DFT results

According to DFT-PBEsol, a (100)-oriented Hf2Zn2Ga surface (space group P4/mbm, No. 127) (6.4 Å film) has a work function φ of 3.7 eV.

According to DFT-HSE06, a (010)-oriented RbAu2AsS4 surface (space group I222, No. 23) (11.8 Å film) has a calculated bandgap of 2.7 eV.